Calculated properties

According to rev-vdW-DF2, gaseous Pt(C8H5F3NO)2 (C8H5F3NO has SMILES [O-]C(=Cc1ccccn1)C(F)(F)F) (from the crystal with space group P-1, 2 formula units per primitive cell) has a lowest harmonic vibrational frequency of 16 cm⁻¹.
At the rev-vdW-DF2 level, gaseous Hf(C6H10NO2)2(OtBu)2 (C6H10NO2 has SMILES CC([O-])=CC(=O)N(C)C) (from the crystal, s.g. C2/c, 2 f.u./primitive cell, hypothetical packing copied from the Ti compound) shows a lowest harmonic vibrational frequency of 11 cm⁻¹.
At the rev-vdW-DF2 level, gaseous MgC11H21NO3, the monomer of Mg2(dmamp)2(acac)2 (derived from the crystal (space group P-1, 1 formula unit per primitive cell)) shows a lowest harmonic vibrational frequency of 12 cm⁻¹.